First-principles data

Within DFT (PBEsol), Se substituting for S (site 3 of 6) in Cd₂HgS₃ in P3m1, no. 156 (1 in 18) is found to have an a of 4.150 Å, a c lattice constant of 20.30 Å, an average distance from the dopant site to its 4 nearest neighbors of 2.625 Å and a volumetric strain based on volume per atom of 0.747 %.